| Crystal | Method | Nearest W neighbor distance in the transition-state geometry of the most favorable hop [Å] | Perpendicular height at the transition state for the most favourable hop, referenced to the clean surface's highest atom [Å] | net atomic charge from Bader analysis at the saddle of the easiest hop [e] | Absolute value of the Hirshfeld-projected spin moment on the adatom, easiest-hop TS [μB] |
|---|---|---|---|---|---|
| Na/W(110) (single adatom) | r2SCAN+rVV10 | 3.15 | 2.82 | 0.83 | 0.00 |